Simulation summary

LaGe (lanthanum monogermanide) (space group Pnma) by PBEsol, quasi-harmonic to first order => orientationally averaged linear TEC α at room temperature (GGA-PBEsol) 11.0 ppm/°C, DFT-PBEsol average linear TEC in the range 300–1000 K 11.4 ppm/°C, thermodynamic Gruneisen parameter γ_th from PBEsol at room temperature 1.43, isochoric thermal pressure coefficient at room temperature calculated with the PBEsol functional 2.27 MPa/K
Ba₃Hf₂O₇ (space group I4/mmm) by r²SCAN+rVV10 => crystallographic density D_x 7.78 g/cm3, energy relative to the most stable decomposition products -1 meV per atom, cohesive energy (E_coh) 6.92 eV per atom
rock salt calcia (space group Fm3̄m) by TASK => theoretical difference between the minimum direct gap and the fundamental gap with the TASK functional 0.37 eV
CaGa₂O₄ (calcium gallate) (space group Fd3̄m) by r²SCAN+rVV10 => magnetic moment 0.00 μB/atom
Na₃Sr₂TaO₆ (space group C2/m) by a fit to the RPA's screening (on r²SCAN's bands) => inverse screening length 1.33 Å⁻¹
Sb3AsS6 (space group Pmc21), Ge on As's site by r²SCAN+rVV10, against HSE06's band edges => deepest defect transition level, from the nearer of the VBM and CBM 0.67 eV, position of the defect's donor level below E_CBM 0.77 eV, acceptor energy level E_A measured from the top of the valence band 0.67 eV, classical capture barrier height in the configuration coordinate diagram 0.01 eV, acceptor-related emission peak energy 0.16 eV
Sc₄In₂O₉ (space group P3̄c1), (011̄2) face by r2SCAN meta-GGA => ionization energy 5.81 eV
Zr₂NiGe₂ (space group C2/m), (001) face by RPA, on RPBE's structures => adsorption energy of CO in the random phase approximation -1.05 eV
La₁₇YBi₆O₃₆ (space group P1) by r²SCANh => average volume per atom 17.9 A^3/atom
Hg₁₂Cd₁₁BeO₂₄ (space group C2/m) by r²SCANh => theoretical bandgap energy 1.81 eV
ThMn₃Al₂ (space group Cmmm), (010) face by r2SCAN meta-GGA (remark: on the ThMn side of (010), next to Mn and Th) => DFT-r2SCAN reaction barrier for N₂ dissociation from the adsorbed molecular precursor 0.85 eV, r2SCAN energy of N₂ fragments coadsorbed on neighboring sites -5.01 eV
Zn₂SnSiN₄ (space group Pmn2₁), (010) face by G0W0@r²SCAN, with the vacuum from r²SCAN => IP (G0W0) 6.62 eV, electron affinity from one-shot GW 3.86 eV
Na₂Cu₅Si₄O₁₄ (space group P1̄) by r²SCAN+U => bulk modulus B_0 65 GPa
Cd₄Te₃Se (space group Pmm2) by HSE06 hybrid DFT => theoretical bandgap energy 1.35 eV
BiNbO4 (space group P-1), (001) surface by r2SCAN meta-GGA => ionization energy 7.05 eV
Fe₂CoB₂ (space group P4/mbm) by r2SCAN meta-GGA => magnetic moment 1.24 μB/atom